Calculated properties

Crystal; Symmetry; Method; Bare plasma frequency ωpl [eV]; Fermi-surface rms average of vF [×10⁵ m/s]; λ × ρ0 [×10⁻¹⁶ Ω m²]; Smallest principal plasma frequency [eV]; Plasma frequency along the direction where it is highest [eV]; Resistivity–mean free path product along the best axis [×10⁻¹⁶ Ω m²]
orthorhombic TiFeNiPt; Pmmm; r2SCAN meta-GGA; 3.76; 4.61; 18.1; 3.72; 3.82; 17.7
Ba5RhAu2O; Cmc21; r2SCAN meta-GGA; 1.93; 3.06; 42.9; 1.44; 2.42; 28.1
monoclinic Ba12Pt5Ag; C2/m; r2SCAN+rVV10; 2.16; 3.95; 42.7; 1.96; 2.51; 32.8
hexagonal Ga3Bi; P63/mmc; r2SCAN meta-GGA; 7.23; 10.8; 10.7; 6.58; 8.37; 8.54